First-principles data

* InGaZnO4 (indium gallium zinc oxide) (P2/m, monoclinic), oxygen self-interstitial next to zinc-site aluminum, Ga and Zn ordered in rows, charge +1, C1 symmetry, local vibrational mode: the highest of 4, mainly a stretch of O-O: DFT-r2SCAN (remark: its lab check passed, but had no case like this) mode frequency (harmonic) 952 cm-1, ω_harm (¹⁶O→¹⁸O at defect O) 925 cm-1, harmonic LVM frequency (¹⁸O instead of ¹⁶O on one atom 1.45 Å away from the defect oxygen) 927 cm-1
* thermal ALD of Mo on Mo(321) from MoF6, then B2H6, doses: 10 Pa for 2 s then 100 Pa for 10 s, with 5 s purges: a mean-field microkinetic model on rev-vdW-DF2 (worse than guessing on published processes) (remark: this model missed its lab check; every site acts as a step edge in the model; saturation is unsure, as dense layers rebuild the surface; the precursor may go on decomposing, so the real window may end far lower; the film may be impure; by-products leave only because the model's crowding weakens their binding; the window has gaps) low-temperature edge of the ALD window for temperatures scanned from 50 to 400 °C 50 °C, maximum deposition temperature within the ALD window, scanned from 50 to 400 °C 400 °C
* Al3Ta (I4/mmm), Ta on Al's site, site of multiplicity 4 and symmetry -4m2, D022 structure: PBEsol + dilute-defect thermodynamics with r2SCAN vibrations (remark: not checked against measurements) lg c_d at thermal equilibrium, 400 °C, stoichiometric material, c_d per lattice site -12.1, log10 of the equilibrium defect site fraction (per lattice site) at 400 °C, 0.2 at.% Al excess -20.9, log10 of the equilibrium defect site fraction (per lattice site) at 400 °C, 0.2 at.% Ta excess -5.5
* bare (101) surface of anatase TiO2, ordered monolayer of the thiol C6H6S (R-SH → RS* + H*, R = phenyl, H* on a surface anion), areal density 3.45 nm⁻², 2-molecule supercell: rev-vdW-DF2 average number of molecule–surface bonds 1 per molecule, avg. bond length, adsorbate S to substrate Ti 2.42 Å
* monoclinic hafnium dioxide (P21/c, monoclinic), oxygen-site fluorine, 3-fold O site, q = -1, 1e20 cm⁻³ defects, no phonon-carrier scattering, a < b < c setting: HSE06 (partly with r2SCAN force constants) + T-matrix and Boltzmann transport (remark: the same calculation in r2SCAN missed its lab check on dopants that give free carriers; the defect's scattering is probably a little low; the change in the bonds probably reaches beyond the atoms calculated; the host's anharmonic force constants fit less well than usual) lattice contribution to the thermal conductivity parallel to a at 300 K 11.9 W m⁻¹ K⁻¹, lattice contribution to the thermal conductivity along [010] at 300 K 12.6 W m⁻¹ K⁻¹, lattice thermal conductivity κ_L along c* at 300 K 10.2 W m⁻¹ K⁻¹
* ordered In0.75Al0.25As (P-43m, cubic), arsenic-site nitrogen, alloy with an ordered atomic arrangement: DFT-HSE06 distance between N and its nearest neighbor Al in the 0 charge state 1.93 Å, N dopant offset from the lattice site at q = 0 0.06 Å
* reaction CH3C(O)OOH + Ge(OH)3(SnH3) → CH3COOH + Ge(OH)3(OSnH3) in aqueous solution, undissociated solutes at 1 mol L⁻¹ in pure water, no explicit solvent molecules: DLPNO-CCSD(T)/CBS//B3LYP-D4 plus ωB97M-V/SMD solvation (remark: checked against only a few measurements) ΔG_rxn at 25 °C -367.8 kJ/mol
* 3-atom Ru cluster on Ru(0001), with a quarter layer of O in hcp hollows (2×2), most stable structure found, including reactions with the surface: r2SCAN+rVV10 (remark: it reacts with the surface, and a lower structure may well be missing; the slab's magnetism may be an artefact) shortest Ru-Ru bond length in the cluster 2.43 Å, shortest adsorbate–O(surface) distance 2.02 Å, Bader net charge on the supported cluster (positive = electron-deficient) 1.08 e, total Hirshfeld spin moment of the cluster 0.0 μ_B, energy to detach the cluster from the support with its shape held frozen (positive if bound) 9.99 eV
* Ta (elemental tantalum) (Im-3m, cubic), (111)-oriented single crystal, current in the (111) plane at 90° to [10-1], completely diffuse boundary scattering at the surfaces: r2SCAN + a Boltzmann size-effect model thin-film resistivity at 295 K and 5 nm thickness 17.9 μΩ cm, thin-film resistivity at 295 K and 10 nm thickness 15.8 μΩ cm, thin-film resistivity at 295 K and 20 nm thickness 14.8 μΩ cm
* HF/AcOH-induced Si–O scission in Si(OSiH3)2(OH)-OSiH3 (a cluster mimicking SiO2) in aqueous medium, 3 more waters included explicitly, 1 mol dm⁻³ etchant with its components already associated, proceeds associatively: ωB97M-V/SMD//B3LYP-D4 (remark: this method missed its lab check; in ωB97M-V/SMD it lies below a neighboring minimum, so is no barrier from that side) relative free energy of the second transition structure (H transfer) at 25 °C, with the sum of the isolated reactants set to zero 41.5 kJ/mol, relative Gibbs energy of TS3 (Si-O scission, 25 °C, separated reactants = 0) 39.9 kJ/mol
* slab of GaN with SiO2-covered polar faces, Ga atom (bonded to 3 O at 1.78 to 1.92 Å and 1 N at 1.97 Å; 2.5 Å from the defect's centre; 1.2 Å into the amorphous SiO2 from the interface at the N face (000-1) of GaN) at interstitial H (charge +1; 3.6 Å into the amorphous SiO2 from the interface at the N face (000-1) of GaN) in a stack: HSE06 ΔSCF (remark: atoms' shifts narrowly missed their lab check; one small model of the interface) Ga 2p core-level shift (CLS) referenced to the same atom in the defect-free cell 1.28 eV
* amorphous In-Ga-Zn oxide (In:Ga:Zn = 3:1:2), Ga atom (bonded to 4 O; 2.79 Å from the defect) at an O vacancy holding two H (charge 0; as two H on metals; the missing O was bonded to 2 In, 1 Ga and 1 Zn; nearest metals In at 2.1 Å, In at 2.1 Å, Ga at 2.3 Å, Zn at 2.8 Å and Ga at 3.3 Å): LAK on r2SCAN geometries (remark: such values missed their lab check; a learned potential made the glass; includes a lasting rearrangement of the glass) NQCC C_Q for Ga-71 -19.2 MHz